Computed values

Task: estimate the r2SCAN result for monoclinic La3Si2O8Cl [C2/c].
Answer: vibrational free energy at 50 K 71 meV per atom, vibrational free energy at 100 K 69 meV per atom, vibrational free energy at 200 K 58 meV per atom, vibrational free energy at 298 K 39 meV per atom, vibrational free energy at 600 K -53 meV per atom and vibrational free energy at 1000 K -228 meV per atom

Task: estimate the r2SCAN+U result for trigonal LiMnFeF6 [P321].
Answer: vibrational free energy at 50 K 52 meV per atom, vibrational free energy at 100 K 50 meV per atom, vibrational free energy at 200 K 39 meV per atom, vibrational free energy at 298 K 19 meV per atom, vibrational free energy at 600 K -80 meV per atom and vibrational free energy at 1000 K -269 meV per atom

Q: What does r2SCAN give for tetragonal ErRu2Ge2 [I4/mmm]?
A: The vibrational free energy at 50 K is 32 meV per atom, the vibrational free energy at 100 K is 28 meV per atom, the vibrational free energy at 200 K is 8 meV per atom, the vibrational free energy at 298 K is -22 meV per atom, the vibrational free energy at 600 K is -156 meV per atom and the vibrational free energy at 1000 K is -394 meV per atom.

Task: estimate the r2SCAN result for anticotunnite Li2O.
Answer: vibrational free energy at 50 K 78 meV per atom, vibrational free energy at 100 K 78 meV per atom, vibrational free energy at 200 K 73 meV per atom, vibrational free energy at 298 K 62 meV per atom, vibrational free energy at 600 K -5 meV per atom and vibrational free energy at 1000 K -148 meV per atom

Task: estimate the r2SCAN result for BaAuO2 [C2/m].
Answer: vibrational free energy at 50 K 44 meV per atom, vibrational free energy at 100 K 39 meV per atom, vibrational free energy at 200 K 21 meV per atom, vibrational free energy at 298 K -7 meV per atom, vibrational free energy at 600 K -133 meV per atom and vibrational free energy at 1000 K -358 meV per atom

Q: What does r2SCAN give for orthorhombic CaRu2O6 [Pnma]?
A: The vibrational free energy at 50 K is 68 meV per atom, the vibrational free energy at 100 K is 67 meV per atom, the vibrational free energy at 200 K is 60 meV per atom, the vibrational free energy at 298 K is 46 meV per atom, the vibrational free energy at 600 K is -34 meV per atom and the vibrational free energy at 1000 K is -195 meV per atom.

Q: What does r2SCAN give for V5Al2C3 [R-3m]?
A: The vibrational free energy at 50 K is 73 meV per atom, the vibrational free energy at 100 K is 73 meV per atom, the vibrational free energy at 200 K is 67 meV per atom, the vibrational free energy at 298 K is 54 meV per atom, the vibrational free energy at 600 K is -19 meV per atom and the vibrational free energy at 1000 K is -172 meV per atom.

Task: estimate the r2SCAN+rVV10 result for triclinic Tl2SiSe3 [P-1].
Answer: vibrational free energy at 50 K 23 meV per atom, vibrational free energy at 100 K 13 meV per atom, vibrational free energy at 200 K -20 meV per atom, vibrational free energy at 298 K -63 meV per atom, vibrational free energy at 600 K -240 meV per atom and vibrational free energy at 1000 K -533 meV per atom

Q: What does r2SCAN give for tetragonal BeZnSn2As4 [I-42m]?
A: The vibrational free energy at 50 K is 36 meV per atom, the vibrational free energy at 100 K is 32 meV per atom, the vibrational free energy at 200 K is 13 meV per atom, the vibrational free energy at 298 K is -15 meV per atom, the vibrational free energy at 600 K is -145 meV per atom and the vibrational free energy at 1000 K is -376 meV per atom.

Q: What does r2SCAN give for rhombohedral Ca3ScRhO6 [R-3c]?
A: The vibrational free energy at 50 K is 61 meV per atom, the vibrational free energy at 100 K is 60 meV per atom, the vibrational free energy at 200 K is 52 meV per atom, the vibrational free energy at 298 K is 36 meV per atom, the vibrational free energy at 600 K is -51 meV per atom and the vibrational free energy at 1000 K is -222 meV per atom.

Q: What does r2SCAN+rVV10 give for monoclinic AgAuSe [P21]?
A: The vibrational free energy at 50 K is 18 meV per atom, the vibrational free energy at 100 K is 9 meV per atom, the vibrational free energy at 200 K is -22 meV per atom, the vibrational free energy at 298 K is -66 meV per atom, the vibrational free energy at 600 K is -242 meV per atom and the vibrational free energy at 1000 K is -537 meV per atom.

Task: estimate the r2SCAN+rVV10 result for CH3NH3F [R3m].
Answer: vibrational free energy at 50 K 246 meV per atom, vibrational free energy at 100 K 245 meV per atom, vibrational free energy at 200 K 238 meV per atom, vibrational free energy at 298 K 228 meV per atom, vibrational free energy at 600 K 181 meV per atom and vibrational free energy at 1000 K 85 meV per atom